Computed values

Within r2SCAN, Ba₄Zn in I4/m, tetragonal is found to have a lowest optical-branch frequency at the BZ center (negative for an imaginary mode) of 39.71 cm-1.
chromium diselenide in Pa3̄, cubic was studied in HSE06, where its magnetic moment equals 0.69 μ_B/atom.
Within r2SCAN, VNbP₂ in Pmc2₁, orthorhombic is found to have an electron-phonon interaction constant lambda of 0.408 and an electron mean free path λ (300 K) of 3.500 nm.
Within optPBE-vdW, RbNiAsF₆ in P3, trigonal (lattice fixed to that of RbNiSbF₆) is found to have a magnetic moment of 0.22 μ_B/atom.